Simulation summary

an isolated Co adatom at the A-type step (square microfacet) of Ir(111) was studied in r2SCAN+rVV10 (remark: this method missed its lab check on barriers), where its terrace hopping barrier, upper terrace equals 0.186 eV, its step-edge diffusion barrier (hopping along the step's foot) equals 0.808 eV, its step-descent barrier by hopping, from the upper step edge equals 0.309 eV, its ES barrier for descent by hopping, E_saddle(step) − E_saddle(terrace) equals 0.100 eV, its step-down diffusion barrier via atomic exchange, relative to the upper-edge site equals 0.856 eV and its step-edge (Ehrlich–Schwoebel) barrier for interlayer exchange, descent saddle minus terrace saddle equals 0.647 eV.
Within RPBE, an isolated W adatom at the A-type step (square microfacet) of Cu(111) (remark: the same calculation in r2SCAN+rVV10 missed its lab check on barriers; the adatom is metastable, as it's lower once it enters or rearranges the surface) is found to have a terrace hopping barrier, upper terrace of 0.073 eV, a step-edge diffusion barrier (hopping along the step's foot) of 0.388 eV, a step-descent barrier by hopping, from the upper step edge of 0.724 eV, an ES barrier for descent by hopping, E_saddle(step) − E_saddle(terrace) of 0.613 eV, a step-down diffusion barrier via atomic exchange, relative to the upper-edge site of 0.030 eV and a step-edge (Ehrlich–Schwoebel) barrier for interlayer exchange, descent saddle minus terrace saddle of -0.081 eV.
a single Pt adatom at a B step (with a triangular microfacet) of Os(0001) was studied in r2SCAN+rVV10 (remark: this method missed its lab check on barriers), where its terrace hopping barrier, upper terrace equals 0.410 eV, its step-edge diffusion barrier (hopping along the step's foot) equals 0.747 eV, its step-descent barrier by hopping, from the upper step edge equals 0.272 eV and its ES barrier for descent by hopping, E_saddle(step) − E_saddle(terrace) equals -0.202 eV.